r2SCAN+rVV10 predicts that the etch step *NH + HCl(g) → Cl (on 1 Ti) + *NH-H (HCl splitting its H-Cl bond; once the site has reacted with 1 HCl) on (100)-oriented TiN with a clean surface (1.16 nm² supercell) has a d(N–H) of the new bond in the product of 1.05 Å.

r2SCAN+rVV10 gives the etch step (*N)SnF3 + HF(g) → *NH + SnF4(g) (HF breaking the last Sn-N back bond; once the site has reacted with 2 HF; Sn in place of the reacting Si atom; the site also has a dative bond to *NH; the site also has a dative bond to *NH2) on β-Si3N4(0001) with 6.0 × 10¹⁴ NH2/cm² and 6.0 × 10¹⁴ NH/cm² (cell area 1.50 nm²) a newly formed N–H bond distance in the product state of 1.02 Å.